First-principles data

| compound | space group | functional | remark | formation enthalpy [eV per atom] | measured |
|---|---|---|---|---|---|
| SrZn₅Se₆ | C2/m | PET-OMat-S (machine-learned potential) | - | -0.66 | - |
| Sr2Pd2SiGe5 | Amm2 | rMS-RPBEl | doubtful: it includes the strain energy of another functional's geometry | -0.57 | - |
| P2TeS8 | C2/m | r2SCAN+D3(BJ) | - | -0.14 | - |
| CuAuSn₈ | C222 | r2SCAN | - | 0.08 | - |
| Sn₂SSeTe₂ | P3m1 | rev-vdW-DF2 | - | -0.10 | - |
| TiSiO₄ | Cmmm | r2SCAN | - | -3.04 | - |
| MgAl₂GeO₆ | P3̄m1 | RPA@r2SCAN | - | -2.72 | - |
| calcium titanate-type MgAl₂O₄ | - | PBEsol+D3 | doubtful: it includes the strain energy of another functional's geometry | -3.02 | MgAl2O4 (spinel, Fd-3m): formation enthalpy = -2288 kJ/mol (298 K) |
| CaCoRuSiGe | P4mm | vdW-DF2 | - | -0.47 | - |
| Hf₃Zr₂TiAg₆ | Cmm2 | r2SCAN+D3(BJ) | doubtful: it includes the strain energy of another functional's geometry | -0.09 | - |
| Nb₃WPt₄Si₄ | Pm | PBEsol | - | -0.72 | - |
| C₄H₉PO₄Se | Pc | optB88-vdW | doubtful: it includes the strain energy of another functional's geometry | -0.44 | - |
| GaAl₄As₄Sb | Imm2 | PBEsol | - | -0.34 | - |
| Rb₃KIn₄P₄H₄ | R3m | PET-OMAD-S (machine-learned potential) | - | -0.30 | - |
| NiAu2In3 | P3m1 | BLYP | doubtful: it includes the strain energy of another functional's geometry | 0.16 | - |
| Hf₃Zr₂TiAu₆ | Cmm2 | r2SCAN+D3(BJ) | doubtful: it includes the strain energy of another functional's geometry | -0.56 | - |